Q: What does ωB97X-D3(BJ) give for gaseous BrF3 (name: bromine trifluoride)?
A: The distance from the Br centre to the nearest ligand F atom is 1.722 Å, the max. central atom-ligand distance d(Br-F) is 1.807 Å, the minimum F-Br-F angle is 86 ° and the widest angle at bromine between two Br–F bonds is 171 °.